Simulation summary

amorphous InGaZnO4 (cooled at 3 K/ps), O atom (bonded to 2 Ga and 1 Zn; 2.60 Å from the defect) at interstitial H (charge -1; as H on metal; nearest metals Ga at 1.7 Å, Zn at 1.9 Å, Ga at 2.4 Å, Ga at 2.6 Å and Ga at 3.2 Å)
functional: r²SCAN
remark: not checked against measurements; a learned potential made the glass; usually not the lowest form at this charge; without the cell's charged background, about 0.2 eV higher per unit of positive charge; with the core hole its sign may differ
O 1s XPS binding energy shift (initial-state approximation) referenced to the mean of all O sites in the defect-free film: 0.24 eV
initial-state contribution to the O 1s binding energy shift, referenced to the same atom with no defect present: -0.08 eV